Computed values

Crystal  Symmetry  Case  Method  Result
Ni2Ge  P63/mmc  Ta substituting for Ge, 16.7% Ta  LDA  density of states within about 0.4 eV of the Fermi level 0.527 states/eV per atom
CuAl2-type NiTa2  -  germanium-on-nickel substitution, 1 of 8 replaced  optB88-vdW  density of states within about 0.4 eV of the Fermi level 0.898 states/eV per atom
Sc3ZrGe2C2  P3m1  Hf substituting for Sc (site 1 of 3), 1 in 12  PBEsol  density of states within about 0.4 eV of the Fermi level 0.284 states/eV per atom
β-AuTi3  Pm-3n  calcium-on-titanium substitution, 1 of 24 replaced  PBEsol  density of states within about 0.4 eV of the Fermi level 1.173 states/eV per atom
Fe3LaGe2  P63/mmc  -  r2SCAN  density of states within about 0.4 eV of the Fermi level 0.628 states/eV per atom; spin polarisation near the Fermi level -27.16 %; largest spin moment on one atom 2.849 μB
Sc10In3Te3  P-62m  neutral Sc vacancy (next to 3 In, 2 Sc and 3 Te), 32-atom cell  r2SCAN  density of states within about 0.4 eV of the Fermi level 0.748 states/eV per atom
PtCoO2  R-3m  Ca substituting for Pt, 7.69% Ca  r²SCAN+SOC  density of states within about 0.4 eV of the Fermi level 0.127 states/eV per atom
Mo2NbTaS8  Pmm2  neutral interstitial sulfur, 24-atom simulation cell  LDA  density of states within about 0.4 eV of the Fermi level 0.229 states/eV per atom
Fe13Ga9  C2/m  neutral Fe vacancy (site 5 of 6), 44-atom cell  BEEF-vdW  density of states within about 0.4 eV of the Fermi level 0.748 states/eV per atom; spin polarisation near the Fermi level -46.39 %; net spin moment of the cell 54.02 μB; largest spin moment on one atom 2.394 μB
ZrTa8Nb2  C2/m  -  r2SCAN  density of states within about 0.4 eV of the Fermi level 1.342 states/eV per atom
Nb3GaC2  P63/mmc  Hf substituting for Nb (3-fold site), 1 in 24  HSEsol  density of states within about 0.4 eV of the Fermi level 0.227 states/eV per atom
AlCr2VB4  Pmmm  zirconium-on-vanadium substitution, 1 of 4 replaced  optB86b-vdW  density of states within about 0.4 eV of the Fermi level 0.400 states/eV per atom
tetragonal rutile vanadium dioxide  -  -  PBEsol  density of states within about 0.4 eV of the Fermi level 0.540 states/eV per atom; spin polarisation near the Fermi level 70.13 %; largest spin moment on one atom 0.858 μB
AuMg2Sr  Cmcm  potassium-on-strontium substitution, 1 of 8 replaced  PBEsol  density of states within about 0.4 eV of the Fermi level 0.535 states/eV per atom
InIr4Ti3  P4/mmm  neutral indium monovacancy, 32-atom simulation cell  r²SCAN+SOC  density of states within about 0.4 eV of the Fermi level 0.554 states/eV per atom
WV2  Fd-3m  neutral vanadium on the tungsten site, 24-atom simulation cell  HSE12s  density of states within about 0.4 eV of the Fermi level 0.386 states/eV per atom